Computed values

Crystal & Space group & Case & Functional & Result \\
\hline
KCuHfS3 & Cmcm & - & r2SCAN meta-GGA & shear modulus 29 GPa; Young's modulus 72 GPa \\
CaZnOS & P63mc & Pb on Ca's site & the study of a defect (r2SCAN, against HSE06's band edges) & defect's formation energy in mid-gap, under the growth that favours it 0.42 eV \\
Sr7Al12MoO24Se2 & Cm & - & r2SCAN meta-GGA & density 3.28 g/cm³; energy above competing phases 84 meV/atom; cohesive energy 6.01 eV/atom \\
Sc2TeS2(011) & Immm & - & r2SCAN+rVV10 & semilocal electron affinity 4.55 eV; semilocal ionisation energy 5.61 eV \\